DFT results

Tetrakis(dimethylamido)hafnium adsorbed on a full inhibitor layer of benzenethiol (bound by PhSH → C6H5S* + ½ H2; 2.0 per nm²) on clean W(110) (lateral cell area: 1.48 nm²) was studied in rev-vdW-DF2//r²SCAN+rVV10 (remark: not checked against measurements), where its molecular adsorption energy (negative if bound) equals -0.73 eV. Tricarbonyl(trimethylenemethane)ruthenium adsorbed on a full inhibitor layer of 1-octanethiol (bound by OctSH → C8H17S* + ½ H2; 5.6 per nm²), less one molecule per cell, on clean TiN(100) (lateral cell area: 1.78 nm²) was studied in optB88-vdW//r²SCAN+rVV10 (remark: not checked against measurements; its electronic state is in doubt; the reference layer relaxed to a lower form), where its molecular adsorption energy (negative if bound) equals -0.63 eV. Within HSE06-D3(BJ)//r²SCAN+rVV10, MoO2Cl2 adsorbed on a full inhibitor layer of butanethiol (bound by BuSH + F* → C4H9S* + HF; 4.2 per nm²), less one molecule per cell, on non-crystalline HfO<sub>2</sub> with an areal fluorine density of 6.7 atoms nm⁻² (lateral cell area: 1.19 nm²) (remark: not checked against measurements; one patch of a glass that a learned potential made; the slab has a lower form) is found to have a molecular adsorption energy (negative if bound) of -1.12 eV. TaCl5 adsorbed on a full inhibitor layer of butanethiol (bound by BuSH → C4H9S* + ½ H2; 5.7 per nm²) on clean Ru(0001) (lateral cell area: 1.57 nm²) was studied in optB88-vdW//r²SCAN+rVV10 (remark: not checked against measurements), where its molecular adsorption energy (negative if bound) equals -0.80 eV. Within optB88-vdW//r²SCAN+rVV10, MoO2Cl2 adsorbed on a full inhibitor layer of (dimethylamino)trimethylsilane (bound by SiMe3(NMe2) → SiC5H14N* + ½ H2; 1.9 per nm²) on clean Cu(110) (lateral cell area: 1.08 nm²) (remark: not checked against measurements) is found to have a molecular adsorption energy (negative if bound) of -1.51 eV. Dicarbonyl(cyclopentadienyl)cobalt adsorbed on a full inhibitor layer of (dimethylamino)trimethylsilane (bound by SiMe3(NMe2) + H* → SiC3H9* + C2H7N; 2.8 per nm²), less one molecule per cell, on amorphous SiO2 with 4.1 OH per nm² (1.45 nm² cell) was studied in r²SCAN+rVV10 (remark: not checked against measurements; one patch of a glass that a learned potential made; the slab has a lower form), where its molecular adsorption energy (negative if bound) equals -0.64 eV.